[ωB97M-V/SMD//B3LYP-D4 with no outer waters] [Ce(NO3)(H2O)8]²⁺ in aqueous solution, capped square antiprismatic, doublet, ligand bound by 1 O; ligand, in any protonation state: nitrate: Ce–ligand Wiberg bond order (O donor) = 0.27, minimum Ce–water Wiberg bond order = 0.28, highest Wiberg bond index (WBI) between Ce and a coordinated water molecule = 0.30
[ωB97M-V/SMD//B3LYP-D4 with no outer waters] [Ce(H3SiO4)(H2O)7]²⁺ in aqueous solution, dodecahedral, doublet, ligand bound by 1 O, protonated at O ×3; ligand, in any protonation state: silicate: Ce–ligand Wiberg bond order (O donor) = 0.67, minimum Ce–water Wiberg bond order = 0.27, highest Wiberg bond index (WBI) between Ce and a coordinated water molecule = 0.30